First-principles data

LAK on r2SCAN geometries run on Si (Fd-3m) with B on 0.781% of the Si sites (3.9×10²⁰ cm⁻³), periodic array of neutral dopants, at the undoped r2SCAN lattice, no spin-orbit coupling (remark: the same calculation in HSE06 missed its lab check) finished: calculated change in the band gap on doping (between the host-like band edges) = -0.011 eV
DFT-r2SCAN run on InP (F-43m) with Se on 3.12% of the P sites (6.1×10²⁰ cm⁻³), periodic array of neutral dopants, at the undoped r2SCAN+rVV10 lattice, no spin-orbit coupling (remark: the same calculation in HSE06 missed its lab check) finished: calculated change in the band gap on doping (between the host-like band edges) = -0.022 eV
HSE06 on r2SCAN geometries run on arsenic-doped 4H-SiC (P6_3mc) containing 1.3×10²¹ cm⁻³ of substitutional As_Si (2.78% of that sublattice), neutral dopants periodically arranged on quasi-cubic sites (4 C neighbors, symmetry 3m), undoped lattice constants from r2SCAN, SOC omitted (remark: this method missed its lab check; another form is close in energy, and other methods may prefer it) finished: calculated change in the band gap on doping (between the host-like band edges) = -0.050 eV
HSE06 on r2SCAN geometries run on SnO2 (P42/mnm) with Ti on 6.25% of the Sn sites (1.7×10²¹ cm⁻³), periodic array of neutral dopants, at the undoped r2SCAN lattice, no spin-orbit coupling (remark: this method missed its lab check) finished: calculated change in the band gap on doping (between the host-like band edges) = 0.159 eV
TASK on r2SCAN geometries run on 4H-SiC (P63mc) doped with 7.6×10²⁰ cm⁻³ Al (1.56% of the Si sublattice), charge-neutral periodic doping, hexagonal site bonded to 4 carbon atoms, cell fixed to the undoped r2SCAN lattice, dopant site symmetry 3m, no spin-orbit interaction (remark: the same calculation in HSE06 missed its lab check; another form is close in energy, and other methods may prefer it) finished: calculated change in the band gap on doping (between the host-like band edges) = -0.023 eV
TASK on r2SCAN+rVV10 geometries run on Nb-doped 2H-MoSe₂ (P63/mmc) with 3.12% of Mo sites substituted (5.0×10²⁰ cm⁻³), layered bulk crystal, periodic neutral dopants, pristine r2SCAN+rVV10 cell, no SOC (remark: the same calculation in HSE06 missed its lab check) finished: calculated change in the band gap on doping (between the host-like band edges) = -0.036 eV
TASK on r2SCAN geometries run on In2O3 (Ia-3) with H on 2.08% of the O sites (9.5×10²⁰ cm⁻³), periodic array of neutral dopants, at the undoped r2SCAN lattice, no spin-orbit coupling (remark: the same calculation in HSE06 missed its lab check) finished: calculated change in the band gap on doping (between the host-like band edges) = 0.153 eV
TASK on r2SCAN geometries run on Si₃Ge:Al (P-4m2, [Al] = 2.5×10²⁰ cm⁻³, 0.694% of Si sites), ordered alloy, periodic array of neutral dopants, site beside 2 Si and 2 Ge, at the undoped r2SCAN lattice, site symmetry mm2, no spin-orbit coupling (remark: the same calculation in HSE06 missed its lab check; another form is close in energy, and other methods may prefer it) finished: calculated change in the band gap on doping (between the host-like band edges) = -0.039 eV
TASK on r2SCAN geometries run on Be-doped InP (F-43m, 7.3×10²⁰ cm⁻³, 3.7% of In sites substituted), without spin-orbit coupling, r2SCAN+rVV10 cell size and shape kept as before doping, periodically spaced neutral dopants (remark: the same calculation in HSE06 missed its lab check) finished: calculated change in the band gap on doping (between the host-like band edges) = 0.008 eV
LAK on r2SCAN+rVV10 geometries run on 2H-MoSe2 (P63/mmc) with As on 6.25% of the Se sites (2.0×10²¹ cm⁻³), bulk layered crystal, periodic array of neutral dopants, at the undoped r2SCAN+rVV10 lattice, no spin-orbit coupling (remark: the same calculation in HSE06 missed its lab check) finished: calculated change in the band gap on doping (between the host-like band edges) = -0.219 eV
DFT-r2SCAN run on Si3Ge (P-4m2) with B on 6.25% of the Ge sites (7.5×10²⁰ cm⁻³), ordered alloy, periodic array of neutral dopants, at the undoped r2SCAN lattice, no spin-orbit coupling (remark: the same calculation in HSE06 missed its lab check) finished: calculated change in the band gap on doping (between the host-like band edges) = 0.012 eV
TASK on r2SCAN+rVV10 geometries run on 2H-MoS₂ (P63/mmc) doped on the S site to P/(P + S) = 6.25% (2.3×10²¹ cm⁻³), layered bulk crystal, periodic neutral dopants, pristine r2SCAN+rVV10 cell, no SOC (remark: the same calculation in HSE06 missed its lab check; the band edge that is followed isn't the host's outermost in this method) finished: calculated change in the band gap on doping (between the host-like band edges) = -0.294 eV
TASK on r2SCAN geometries run on Zr-doped SnO₂ (P42/mnm, 3.12% of Sn sites substituted, 8.6×10²⁰ cm⁻³), regularly spaced neutral dopants, constrained to the pristine r2SCAN cell, no SO coupling (remark: the same calculation in HSE06 missed its lab check) finished: calculated change in the band gap on doping (between the host-like band edges) = 0.140 eV
TASK on r2SCAN geometries run on 3C-SiC (space group F-43m) with 1.56% of the Si atoms replaced by Ga (7.6×10²⁰ cm⁻³), regularly spaced neutral dopants, constrained to the pristine r2SCAN cell, no SO coupling (remark: the same calculation in HSE06 missed its lab check) finished: calculated change in the band gap on doping (between the host-like band edges) = -0.051 eV
LAK on r2SCAN geometries run on P6₃mc phase of ZnO with 2.08% of its oxygen atoms replaced by hydrogen (8.8×10²⁰ cm⁻³), periodically repeated neutral impurity with 3m point symmetry, at the pure host's r2SCAN lattice constants, SOC not included (remark: the same calculation in HSE06 missed its lab check; another form is close in energy, and other methods may prefer it) finished: calculated change in the band gap on doping (between the host-like band edges) = 0.168 eV
TASK on r2SCAN geometries run on SiGe (F-43m) with C on 1.56% of the Si sites (3.7×10²⁰ cm⁻³), ordered alloy, periodic array of neutral dopants, at the undoped r2SCAN lattice, no spin-orbit coupling (remark: the same calculation in HSE06 missed its lab check; other states lie between the host-like edges) finished: calculated change in the band gap on doping (between the host-like band edges) = -0.009 eV
LAK on r2SCAN geometries run on InAs:C (F-43m, [C] = 1.1×10²¹ cm⁻³, 6.25% of the As sublattice), without spin-orbit coupling, r2SCAN+rVV10 cell size and shape kept as before doping, periodically spaced neutral dopants (remark: the same calculation in HSE06 missed its lab check) finished: calculated change in the band gap on doping (between the host-like band edges) = -0.189 eV
TASK on r2SCAN geometries run on SnO₂:P (P42/mnm, 6.25% of the Sn sublattice, [P] = 1.7×10²¹ cm⁻³), regularly spaced neutral dopants, constrained to the pristine r2SCAN cell, no SO coupling (remark: the same calculation in HSE06 missed its lab check) finished: calculated change in the band gap on doping (between the host-like band edges) = -0.535 eV
LAK on r2SCAN geometries run on Be-doped InP (F-43m, 6.1×10²⁰ cm⁻³, 3.12% of In sites substituted), without spin-orbit coupling, r2SCAN+rVV10 cell size and shape kept as before doping, periodically spaced neutral dopants (remark: the same calculation in HSE06 missed its lab check) finished: calculated change in the band gap on doping (between the host-like band edges) = -0.006 eV
HSE06 on r2SCAN geometries run on InAs:Sn (F-43m, [Sn] = 1.1×10²¹ cm⁻³, 6.25% of the In sublattice), without spin-orbit coupling, r2SCAN+rVV10 cell size and shape kept as before doping, periodically spaced neutral dopants (remark: this method missed its lab check) finished: calculated change in the band gap on doping (between the host-like band edges) = -0.130 eV
DFT-r2SCAN run on GaN (P63mc) with Si on 6.25% of the Ga sites (2.7×10²¹ cm⁻³), periodic array of neutral dopants, at the undoped r2SCAN lattice, no spin-orbit coupling (remark: the same calculation in HSE06 missed its lab check) finished: calculated change in the band gap on doping (between the host-like band edges) = -0.085 eV
LAK on r2SCAN geometries run on SiGe:Pb (F-43m, [Pb] = 1.5×10²¹ cm⁻³, 6.25% of the Ge sublattice), long-range-ordered alloy, regularly spaced neutral dopants, constrained to the pristine r2SCAN cell, no SO coupling (remark: the same calculation in HSE06 missed its lab check; other states lie between the host-like edges) finished: calculated change in the band gap on doping (between the host-like band edges) = -0.102 eV
LAK on r2SCAN geometries run on c-Si (Fd-3m) at a substitutional Sb doping level of 9.2×10²⁰ cm⁻³ (atomic fraction 1.85%), regularly spaced neutral dopants, constrained to the pristine r2SCAN cell, no SO coupling (remark: the same calculation in HSE06 missed its lab check) finished: calculated change in the band gap on doping (between the host-like band edges) = -0.024 eV
DFT-r2SCAN run on β-Ga2O3 (C2/m) with Ti on 4.17% of the Ga sites (1.6×10²¹ cm⁻³), periodic array of neutral dopants, site beside 6 O, at the undoped r2SCAN lattice, site symmetry m, no spin-orbit coupling (remark: the same calculation in HSE06 missed its lab check; dopant states pin the Fermi level, so the carrier count is an estimate) finished: calculated change in the band gap on doping (between the host-like band edges) = 0.144 eV